Simulation summary

Within r²SCAN+rVV10, Sc2CaTe4 (P2/m, #10) is found to have a highest phonon frequency of 265 cm-1, a highest longitudinal phonon frequency at gamma of 265 cm-1, a mean phonon frequency of 132 cm-1, a Debye temperature of the mean phonon frequency of 253 K, a widest phonon gap of 0 cm-1 and a zero point energy of 24.5 meV/atom.